First-principles data

r2SCAN+rVV10 gives Im-3m Na(110) on Pm-3m TbHg(110) a work of separation of 0.930 J/m², a shortest distance across of 3.21 Å and a contact potential of -0.886 eV.
r2SCAN+rVV10 predicts that Pt$_2$Si (112) (I4/mmm)/ZrOS (110) (P2$_1$3) (remark: this method failed a lab check: work of separation) has a work of separation of 1.59 J/m².
r2SCAN+rVV10 predicts that NbRu (110) (P4/mmm)/Na$_3$As (0001) (P6$_3$/mmc) has a shortest distance across of 2.69 Å and an interface dipole of 2.96 eV.
r2SCAN+rVV10 with HSE06 band edges predicts that a V$_3$Sn (100) (Pm-3n) contact on SnO$_2$ (100) (P4$_2$/mnm) (remark: this method failed a lab check: a barrier's change between two metals on one substrate) has an electron barrier of -0.479 eV and a hole barrier of 3.33 eV.
r2SCAN+rVV10 with HSE06 band edges gives KNO$_3$ (11-20) (R3m) deposited on CuGaS$_2$ (110) (I-42d) a valence offset (film less substrate) of -3.22 eV and a conduction offset (film less substrate) of -0.346 eV.
r2SCAN+rVV10 with HSE06 band edges predicts that the ZrSiTe–ML ZrSe$_3$ interface (remark: this method failed a lab check: a barrier's change between two contacts, against spectra) has an electron barrier of 0.420 eV and a hole barrier of 0.804 eV.
r2SCAN+rVV10 predicts that P-31m CaSb2O6(10-11) on Fd-3m Ge(111) has a work of separation of 1.52 J/m², a shortest distance across of 1.77 Å and an interface dipole of 0.402 eV.
r2SCAN+rVV10 with HSE06 band edges predicts that CdI2 on HfNCl (remark: this method failed a lab check: barrier for holes) has a hole barrier from the lower sheet into the upper of -0.827 eV.
r2SCAN+rVV10 predicts that Ru (0001) in contact with baddeleyite-structured ZrO$_2$ (001) has a spacing of 1.67 Å.
r2SCAN+rVV10 with HSE06 band edges predicts that PbSe (100) (Fm-3m) deposited on Ca$_4$P$_2$O (001) (I4/mmm) has a valence offset (film less substrate) of 0.776 eV and a conduction offset (film less substrate) of -0.949 eV.
r2SCAN+rVV10 with HSE06 band edges gives InSe on MoTeS (remark: this method failed a lab check: barrier for holes) a hole barrier from the lower sheet into the upper of 0.236 eV.
r2SCAN+rVV10 gives Fm-3m Li2S(110) on P42/mnm SnO2(100) a work of separation of 0.796 J/m², a shortest distance across of 1.95 Å and an interface dipole of -1.01 eV.
r2SCAN+rVV10 gives Sc$_2$C (0001) (P-3m1)/As$_2$Se$_3$ (010) (P2$_1$/c) a shortest distance across of 2.59 Å and an interface dipole of -0.374 eV.
r2SCAN+rVV10 with HSE06 band edges predicts that a MnPt (001) (P4/mmm) contact on ZnGa$_2$Se$_4$ (100) (I-4) (remark: this method failed a lab check: a barrier's change between two metals on one substrate) has an electron barrier of 1.27 eV and a hole barrier of 1.16 eV.
r2SCAN+rVV10 with HSE06 band edges predicts that SrS (100) (Fm-3m) deposited on KMnF$_3$ (100) (Pm-3m) has a valence offset (film less substrate) of 1.34 eV and a conduction offset (film less substrate) of -0.324 eV.
r2SCAN+rVV10 gives the Cu (110)–ML MoSSe (Se side down) interface a unrelaxed work of separation of 0.989 J/m², a spacing of 2.31 Å, a work function of the contact of 4.46 eV and a change of vacuum level on adding the sheet of 0.599 eV.